Q: What does r2SCAN+rVV10 give for Rb2KNaS4 (C2)?
A: The volume is 29.9 Å³ per atom.